formula; symmetry; theory; remark; result
P-421c Pd4Se(100) on Fm-3m Au(111); -; r2SCAN+rVV10; -; "separation work 2.97 J/m²; minimum interfacial distance 2.70 Å; work function difference (film minus the substrate) -0.412 eV"
interface of GaSb0.75P0.25 with Al0.125In0.875P (substrate: InP(110)); -; HSE06 + SOC; -; "conduction band offset of the second layer with respect to the first layer -0.350 eV; valence band offset of the first layer with respect to the second layer 1.03 eV; calculated Eg(first layer) 0.861 eV; calculated Eg(second layer) 1.54 eV"
titanium nitride (001) coating on molybdenum monocarbide (10−10); -; r2SCAN+rVV10; -; "ideal work of separation (W_sep) 2.51 J/m²; work of adhesion (limited to the metal's work of cohesion) 2.51 J/m²; Young's contact angle 66.0 deg; interfacial spacing d 2.09 Å"
cubic yttrium antimonide (100) on a cubic zirconia(111) substrate; -; r2SCAN+rVV10; -; "minimum interfacial distance 2.27 Å; interface dipole 0.419 eV"
MgCl2 on antimonene; -; HSE06 with r2SCAN's spin-orbit shift; -; "calculated Eg(bottom layer) 1.47 eV; calculated Eg(top layer) 7.44 eV"
tetragonal Ca4As2O(001) on a tetragonal AgYTe2(001) substrate; -; r2SCAN+rVV10; -; "separation work 0.470 J/m²; minimum interfacial distance 3.08 Å; interface dipole -0.786 eV"
film of tetragonal calcium molybdate (112) on orthorhombic silver thioarsenate (010); -; r2SCAN+rVV10 with HSE06 band edges; -; "valence band offset of the film with respect to the substrate -2.27 eV; conduction band offset of the film with respect to the substrate 0.965 eV"
BaCuScTe3; Cmcm; r²SCAN; -; "mass density 5.88 g cm⁻³; ΔE vs. competing phases -23 meV/atom; cohesive energy 4.16 eV atom⁻¹"
interface of zinc sulfide with ZnTe0.125S0.875 (substrate: Zn0.75Cd0.25S(001)); -; HSE06 + SOC; -; "conduction band offset of the second layer with respect to the first layer -0.100 eV; valence band offset of the first layer with respect to the second layer -0.506 eV; calculated Eg(first layer) 3.20 eV; calculated Eg(second layer) 2.60 eV"
Te2O5; P2_1; HSE; -; calculated energy gap 3.17 eV
cubic ruthenium aluminide (110) on a rhombohedral Te4O9(0001) substrate, lattice match 2; -; r2SCAN+rVV10 with HSE06 band edges; this method failed a lab check: a barrier's change between two metals on one substrate; "barrier height ΦBn 0.872 eV; barrier height ΦBp 2.75 eV"
tetragonal iron trigallide (111) on a rhombohedral antimony telluride (0001) substrate; -; r2SCAN+rVV10; -; "separation work 0.889 J/m²; minimum interfacial distance 2.56 Å; interface dipole -0.119 eV"
fcc platinum(111) on a bcc lithium(111) substrate; -; r2SCAN+rVV10; -; "separation work 3.67 J/m²; minimum interfacial distance 2.52 Å; work function difference (film minus the substrate) 2.88 eV"
film of cubic cadmium selenide (110) on orthorhombic Si2CN4(100); -; r2SCAN+rVV10 with HSE06 band edges; -; "valence band offset of the film with respect to the substrate 1.76 eV; conduction band offset of the film with respect to the substrate -2.62 eV"
B2 HoMg(111) on a rhombohedral aluminum fluoride (0001) substrate; -; r2SCAN+rVV10; -; "minimum interfacial distance 2.04 Å; interface dipole -1.62 eV"
bcc vanadium(100) on a rock-salt magnesium oxide (100) substrate; -; r2SCAN+rVV10; -; "minimum interfacial distance 2.10 Å; interface dipole 2.55 eV"
film of tetragonal Ga2AsP(100) [zincblende (110)] on orthorhombic barium titanate (010); -; r2SCAN+rVV10 with HSE06 band edges; -; "valence band offset of the film with respect to the substrate 3.45 eV; conduction band offset of the film with respect to the substrate 1.70 eV"
orthorhombic ScAlN2(110) [wurtzite (10-10)] on a trigonal silica(01-11) substrate; -; r2SCAN+rVV10; -; "separation work 2.01 J/m²; minimum interfacial distance 1.70 Å; interface dipole -0.824 eV"
tetragonal Ir3Si(101) on a rhombohedral iridium trifluoride (01-12) substrate; -; r2SCAN+rVV10 with HSE06 band edges; this method failed a lab check: a barrier's change between two metals on one substrate; "barrier height ΦBn 2.45 eV; barrier height ΦBp 0.785 eV"
film of half-Heusler lithium zinc phosphide (110) on tetragonal barium titanate (100), lattice match 3; -; r2SCAN+rVV10 with HSE06 band edges; -; "valence band offset of the film with respect to the substrate 3.00 eV; conduction band offset of the film with respect to the substrate 1.57 eV"
Fm-3m Au(100) on P63/mmc CuScO2(10-10); -; r2SCAN+rVV10; this method failed a lab check: work of separation; separation work 0.958 J/m²
Fm-3m Al(110) on I41/amd YVO4(100); -; r2SCAN+rVV10; -; "minimum interfacial distance 1.82 Å; interface dipole -0.367 eV"
film of trigonal MgO2H2(0001) on rhombohedral boron subphosphide (01-12); -; r2SCAN+rVV10 with HSE06 band edges; -; "valence band offset of the film with respect to the substrate 0.772 eV; conduction band offset of the film with respect to the substrate 4.11 eV"
bilayer with cadmium chloride on top of molybdenum disulfide; -; r2SCAN+rVV10; -; "interlayer binding energy 12.6 meV Å⁻²; vdW gap width 3.36 Å; interface dipole -0.0670 eV"
I41/amd Mg2NF(101) on P63/mmc LiO(0001); -; r2SCAN+rVV10 with HSE06 band edges; -; "valence band offset of the film with respect to the substrate 0.312 eV; conduction band offset of the film with respect to the substrate -0.377 eV"
orthorhombic titanium monosilicide (110) on a monoclinic hafnium triselenide (10-1) substrate, lattice match 2; -; r2SCAN+rVV10; this method failed a lab check: work of separation; separation work 1.49 J/m²
hexagonal molybdenum ditelluride (0001) on a trigonal magnesium chloride (0001) substrate; -; r2SCAN+rVV10; -; "separation work 0.238 J/m²; minimum interfacial distance 3.97 Å; interface dipole 0.181 eV"
bilayer As2Te3; -; r2SCAN+rVV10; this method failed a lab check: work of separation; interfacial work of separation 0.342 J/m²
P-3m1 MgBr2(0001) on Fm-3m K2Pt(111); -; r2SCAN+rVV10 with HSE06 band edges; -; "valence band offset of the film with respect to the substrate -4.70 eV; conduction band offset of the film with respect to the substrate -1.07 eV"
film of brownmillerite barium indate (100) on tetragonal calcium hydride chloride (001); -; r2SCAN+rVV10 with HSE06 band edges; -; "valence band offset of the film with respect to the substrate 0.0370 eV; conduction band offset of the film with respect to the substrate -2.71 eV"
tetragonal Bi2OS2(001) on a cubic rubidium bromide (100) substrate; -; r2SCAN+rVV10; -; "separation work 0.241 J/m²; minimum interfacial distance 3.42 Å; interface dipole 0.520 eV"
tetragonal tin monoxide (001) on an orthorhombic strontium stannate (010) substrate; -; r2SCAN+rVV10; -; "separation work 0.846 J/m²; minimum interfacial distance 2.08 Å; interface dipole 0.336 eV"